Simulation summary

formula  symmetry  functional  mean atomic volume [Å³ per atom]
Re3MoSb2S4  Pm  PBE  19
NaLiN2O6  R-3  MACE-MPA-0+D3(BJ) (machine-learned potential)  11